Calculated properties

compound; space group; system; theory; remark; highest-frequency Γ mode without LO–TO splitting [cm-1]
In3AsS3; Cm; +1.5% uniaxial strain along [001]; r2SCAN meta-GGA; without LO-TO splitting; 343
LaCr2Si2C; P4/mmm; +0.5% uniaxial strain along [001]; HSE06 hybrid DFT; without LO-TO splitting; 503
BaZnInGa2; Imm2; -; DFT (PBEsol); without LO-TO splitting; 191
SnGe3O8; Immm; -; r2SCAN meta-GGA; without LO-TO splitting; 855
RbLuS2; P63/mmc; -; SOGGA; without LO-TO splitting; 289
GaBr2I; P-1; at 8 GPa; BEEF-vdW; without LO-TO splitting; 315
K2SrPb2Se4; C2/m; -; r2SCAN meta-GGA; without LO-TO splitting; 179
Kr; Pm-3n; -; r2SCAN+D3(BJ); without LO-TO splitting; 75
HgSnBiSb; I212121; -; r2SCAN meta-GGA; without LO-TO splitting; 167
Ta2P3; P-6m2; on the lattice of Mo2P3; PET-MAD-S 1.6 (machine-learned potential); without LO-TO splitting; 637
Ba2Ag2SeTeCl2; P4mm; -; r2SCAN meta-GGA; without LO-TO splitting; 218
Ca4TeSeF4; Cmmm; -; optPBE-vdW; without LO-TO splitting; 367
FrRb2I2Br; Cm; -; DFT (PBEsol); without LO-TO splitting; 94
Be2CdZn2S5; R3m; +2% biaxial strain in the (11-20) plane; r2SCAN meta-GGA; without LO-TO splitting; 611
Zn2GaAl; C2/m; -; HSE06 hybrid DFT; without LO-TO splitting; 250
Te2Se; R3m; -1.2% biaxial strain in the (0001) plane; rev-vdW-DF2; without LO-TO splitting; 199